DFT results

Calculations on the reaction HCOOH* → CHOH* + O* on Rh(111) precovered with 3.0 PF3 per nm² (1.01 nm² cell) with optB88-vdW//rev-vdW-DF2 (remark: the same calculation in rev-vdW-DF2 missed its lab check on clean surfaces' barriers; an adsorbed state may be short-lived; the barrier may be too high, as the path starts above the reactants' lowest state) yield a reverse barrier referenced to the products adsorbed separately of 0.74 eV.

Calculations on the reaction Si2H6* → 2 SiH3* on Si-terminated PtSi(011) (axes b < a < c) precovered with 3.8 CH2CHCH2 per nm² (lateral cell area: 1.58 nm²) with RPBE//rev-vdW-DF2 (remark: the barrier may be too high, as the path starts above the reactants' lowest state) yield a reverse barrier referenced to the products adsorbed separately of 2.39 eV, a TS energy vs. gas-phase reactant of 2.00 eV and a transition-state energy relative to that on the clean surface, both referenced to the gas phase of 1.05 eV.

With RPBE//rev-vdW-DF2, we obtain for the SiHCl₃* → SiHCl₂* + Cl* step on Si-terminated t-MoSi₂(112) at a (CH₃)₃CN precoverage of 2.4 nm⁻² (lateral cell area: 1.65 nm²) (remark: the layer rearranges into a higher form than its reference, and a lower one may exist; the barrier may be too low, as DFT didn't follow the whole path) a reverse barrier referenced to the products adsorbed separately of 2.37 eV.

Calculations on the reaction SiH2I2* → SiH2I* + I* on Co/Si-terminated CoSi(100) precovered with 3.4 CO per nm² (1.17 nm² cell) with r2SCAN+rVV10//rev-vdW-DF2 (remark: the same calculation in rev-vdW-DF2 missed its lab check on clean surfaces' barriers; the slab's lower magnetic state isn't used) yield a reverse barrier referenced to the products adsorbed separately of 1.35 eV, a TS energy vs. gas-phase reactant of -2.13 eV and a transition-state energy relative to that on the clean surface, both referenced to the gas phase of 0.46 eV.